DFT results

According to HSE06 hybrid DFT, La2Si2As2P3H (P21) has a calculated band gap of 0.52 eV.